Within GGA-PBEsol, P replacing Te (P_Te) in Ag2ZnSnS3Te (space group P1) (substitution level 1/4) (remark: doubtful) is found to have a net spin magnetization integrated over the cell of 0.108 μB and a maximum local spin moment of 0.022 μB.